First-principles data

[HSE06-D3(BJ)//r²SCAN+rVV10] α-cristobalite SiO2(101) with 4.9 single silanols per nm², reaction Al-O-H* + ZrCl4 → Al-O-ZrCl3* + HCl (next cycle's ligand exchange; following O-H* + AlMe3 → O-AlMe2* + CH4 and then O-AlMe2* + H2O → O-AlMe(OH)* + CH4 and then O-AlMe(OH)* + H2O → O-Al(OH)2* + CH4; the grafted Al is bonded to one O and one OH of the surface), 1.63 nm² cell (remark: r2SCAN+rVV10 missed its lab check on barriers; the starting surface has a lower form): activation barrier (from the adsorbed state) = 1.04 eV, transition-state energy (relative to the separated reactants) = -0.76 eV, reverse barrier (from the adsorbed products) = 0.24 eV, overall barrier (largest rise from any state to a later one, desorption included) = 1.19 eV